Simulation summary

Compound & Symmetry & System & Functional & Remark & Result \\
\hline
Ca$_5$Mg(11-20) slab & P-6m2, #187 & 7.6 Å film & HSE06 & - & calculated E$_g$ 0.00 eV \\
MnNi2S6 & C2/m & - & r2SCAN & - & maximum local spin moment 3.037 μB \\
CaPt$_3$PdB & P6/mmm, #191 & Cu$_{\mathrm{Pd}}$, 1 in 6 & r²SCAN+SOC & - & density of electronic states g(E) within roughly 0.4 eV on either side of the Fermi level 0.400 states/eV per atom \\
ZnCdSn2As4 & I-4 & - & PBEsol & - & polycrystalline shear wave velocity 2.227 km/s; Debye temperature from elastic constants 248.5 K \\
UPS & P4/nmm & N substituting for S, 1 in 8 & MS-B86bl & - & density of electronic states g(E) within roughly 0.4 eV on either side of the Fermi level 1.425 states/eV per atom; spin polarization ratio near the Fermi energy 69.14 %; total spin moment per cell 16.13 μB; maximum local spin moment 2.012 μB \\
SnSi$_3$CGe$_3$ & Pmm2, #25 & B$_{\mathrm{C}}$, 1 in 4 & SOGGA & doubtful: it includes the strain energy of another functional's geometry & energy of substitution -0.99 eV \\
Rb$_2$MgMnF$_6$ & P4/mmm, #123 & - & PBEsol+U & not the ground state & atomic volume 14.4 Å^3/atom \\
Pd$_2$NiAu & P4/mmm, #123 & Ag$_{\mathrm{Au}}$, 25% Ag & PBEsol+DMFT & - & largest lasting magnetic moment of any d shell in the paramagnetic regime 0.856 μB; maximum instantaneous local moment of a d shell 1.065 μB \\
Ga$_4$AlPSb$_4$(11-20) slab & R3m, #160 & 8.5 Å film & PET-OMAD-S (machine-learned potential) & - & E$_{surf}$ 0.51 J m⁻² \\
BaSr$_2$Ca$_4$(11-20) slab & P3m1, #156 & 10.0 Å film & HISS & doubtful: it includes the strain energy of another functional's geometry & E$_{surf}$ 0.40 J m⁻² \\
Cd$_4$S$_3$Te & Cm, #8 & - & PBEsol & - & reflectivity at 589 nm 23.88 %; index of refraction at 589 nm 2.873; imaginary refractive index (589 nm) 0.310; index of refraction at 193 nm 1.840; imaginary refractive index (193 nm) 1.685 \\
V$_3$MnGa$_2$C$_2$ & P3m1, #156 & Ti$_{\mathrm{Mn}}$, 1 in 4 & r2SCAN & doubtful & total spin moment per cell 8.345 μB \\
Ti$_4$PtZn(101) slab & P4/mmm, #123 & 8.9 Å film & r2SCAN & - & ⟨d$_{NN}$⟩ 2.673 Å; film thickness (nucleus to nucleus) 7.613 Å; shortest nearest-neighbor distance 2.571 Å \\
CrRu$_2$(001) slab & C2/m, #12 & 12.0 Å film & PET-OMat-S (machine-learned potential) & - & E$_{surf}$ 2.87 J m⁻² \\
La$_6$CoSn$_2$ & P-62m, #189 & - & HSE06 & - & calculated E$_g$ 0.00 eV \\
ZrTi$_3$Se$_8$ & - & Zr$_{\mathrm{Ti}}^{0}$ in a sheet, 36-atom cell, from the pure elements & PBEsol & - & E$_{form}$ -0.53 eV \\